Relaxed structures from a DFT study of the reaction Ru(Me-amd)2(CO)2* → Ru(CH3NC(CH3)NCH2)(Me-amd)(CO)2* + H* on Ru(10-15) precovered with 5.9 O per nm²

They can include metastable forms and reference structures, such as a clean host or a free molecule. Learned potentials proposed many of the starting structures, and made any amorphous part.

A slab (O10Ru100), relaxed in rev-vdW-DF2 with the first 50 atoms held:
110
Lattice="14.2115 0 0 -6.4626 11.9131 0 0 0 25" pbc="T T F"
Ru 7.378 0.919 6
Ru 6.086 3.301 6
Ru 4.793 5.684 6
Ru 3.501 8.067 6
Ru 2.208 10.449 6
Ru 0.273 0.148 6.134
Ru -1.02 2.53 6.134
Ru -2.312 4.913 6.134
Ru -3.605 7.296 6.134
Ru -4.897 9.678 6.134
Ru 4.793 1.058 6.803
Ru 3.501 3.441 6.803
Ru 2.208 5.824 6.803
Ru 0.916 8.206 6.803
Ru -0.377 10.589 6.803
Ru 11.899 0.287 6.937
Ru 10.607 2.67 6.937
Ru 9.314 5.053 6.937
Ru 8.022 7.435 6.937
Ru 6.729 9.818 6.937
Ru 2.208 1.198 7.607
Ru 0.916 3.581 7.607
Ru -0.377 5.963 7.607
Ru -1.669 8.346 7.607
Ru -2.962 10.729 7.607
Ru 9.314 0.427 7.741
Ru 8.022 2.81 7.741
Ru 6.729 5.192 7.741
Ru 5.437 7.575 7.741
Ru 4.144 9.957 7.741
Ru -0.377 1.338 8.411
Ru -1.669 3.72 8.411
Ru -2.962 6.103 8.411
Ru -4.254 8.485 8.411
Ru -5.547 10.868 8.411
Ru 6.729 0.567 8.544
Ru 5.437 2.949 8.544
Ru 4.144 5.332 8.544
Ru 2.852 7.714 8.544
Ru 1.559 10.097 8.544
Ru 11.25 1.477 9.214
Ru 9.957 3.86 9.214
Ru 8.665 6.242 9.214
Ru 7.372 8.625 9.214
Ru 6.08 11.008 9.214
Ru 4.144 0.706 9.348
Ru 2.852 3.089 9.348
Ru 1.559 5.471 9.348
Ru 0.267 7.854 9.348
Ru -1.026 10.237 9.348
Ru 8.677 1.624 9.999
Ru 7.374 4.002 10.01
Ru 6.077 6.386 10.007
Ru 4.801 8.773 10.034
Ru 3.499 11.158 9.997
Ru 1.549 0.842 10.107
Ru -1.001 5.606 10.139
Ru -2.327 8.001 10.117
Ru -3.599 10.349 10.14
Ru 0.284 3.223 10.181
Ru 6.076 1.763 10.801
Ru 4.792 4.137 10.822
Ru 3.48 6.513 10.799
Ru 2.194 8.897 10.82
Ru 0.881 11.287 10.811
Ru 13.148 0.98 10.91
Ru 11.863 3.368 10.912
Ru 10.6 5.73 10.928
Ru 9.305 8.116 10.905
Ru 8 10.521 10.943
Ru 2.153 4.293 11.618
Ru -0.372 9.061 11.633
Ru 10.598 1.165 11.74
Ru 3.51 1.894 11.664
Ru 9.291 3.514 11.722
Ru 7.971 5.872 11.741
Ru 0.931 6.618 11.68
Ru 6.771 8.275 11.69
Ru -1.663 11.414 11.669
Ru 5.391 10.65 11.829
Ru -4.242 11.539 12.335
Ru -0.357 4.46 12.394
Ru -1.695 6.742 12.356
Ru 7.984 1.258 12.469
Ru 0.891 1.994 12.464
Ru 6.696 3.643 12.489
Ru 5.513 6.003 12.505
Ru 4.138 8.518 12.546
Ru -3.111 9.209 12.482
Ru 2.9 10.792 12.478
Ru 12.547 2.165 13.149
Ru 11.209 4.624 13.115
Ru 9.904 6.799 13.143
Ru 5.553 1.451 13.249
O -1.417 8.458 13.25
Ru 8.578 9.416 13.195
Ru 7.389 11.627 13.231
Ru 4.216 3.761 13.312
Ru 1.607 8.516 13.324
Ru 0.344 11.058 13.318
O 2.585 1.321 13.354
Ru 2.832 6.209 13.359
O 4.495 10.227 13.606
O 4.574 7.073 13.875
O -1.384 3.977 14.041
O -4.077 8.441 14.139
O -0.112 1.484 14.152
O 3.195 4.712 14.522
O 0.812 9.709 14.545
O 7.832 10.391 14.637
